r2SCAN gives carbon-site oxygen complexed with a carbon-site vacancy in 4H-SiC (on the hexagonal site of C and the quasi-cubic site of C, net spin 1 μB at charge +1 and 0 μB at charge 0) (remark: such values missed their lab check) a structural relaxation energy of the q = +1 state from the atomic positions of the q = 0 state of 0.45 eV, a Huang–Rhys factor for lattice relaxation after the charge-state change 0 → +1, evaluated in charge state +1 of 9.0, an effective phonon energy at charge +1, +1/0 configuration coordinate of 44 meV, a structural relaxation energy of the q = 0 state from the atomic positions of the q = +1 state of 0.51 eV, a Huang–Rhys factor for lattice relaxation after the charge-state change +1 → 0, evaluated in charge state 0 of 9.1 and an effective phonon energy at charge 0, +1/0 configuration coordinate of 50 meV.

DD-r2SCAN gives a vacancy of Ga next to interstitial F in wurtzite GaN (P63mc) (net spin 0 μB at charge -2 and 1 μB at charge -3) (remark: a lower electronic state was found; one charge is never the lowest (negative U); from an extrapolated curve; such values missed their lab check) a structural relaxation energy of the q = -3 state from the atomic positions of the q = -2 state of 4.31 eV.

HISS predicts that oxygen-site nitrogen in cassiterite (SnO₂) (net spin 1 μB at charge +4 and 2 μB at charge +3, in a metastable form at charge +4) (remark: it has rearranged away from the named sites; the same atoms are lower as another defect; one charge is never the lowest (negative U); an unsure charge correction; from an extrapolated curve; such values missed their lab check) has a structural relaxation energy of the q = +4 state from the atomic positions of the q = +3 state of 2.85 eV and a structural relaxation energy of the q = +3 state from the atomic positions of the q = +4 state of 5.00 eV.

DD-r2SCAN gives a scandium substitutional in cubic diamond (C) (net spin 1 μB at charge 0 and 0 μB at charge -1) (remark: a lower electronic state was found; such values missed their lab check) a structural relaxation energy of the q = 0 state from the atomic positions of the q = -1 state of 0.54 eV, a Huang–Rhys factor for lattice relaxation after the charge-state change -1 → 0, evaluated in charge state 0 of 15, an effective phonon energy at charge 0, 0/-1 configuration coordinate of 35 meV, a structural relaxation energy of the q = -1 state from the atomic positions of the q = 0 state of 0.43 eV, a Huang–Rhys factor for lattice relaxation after the charge-state change 0 → -1, evaluated in charge state -1 of 18 and an effective phonon energy at charge -1, 0/-1 configuration coordinate of 24 meV.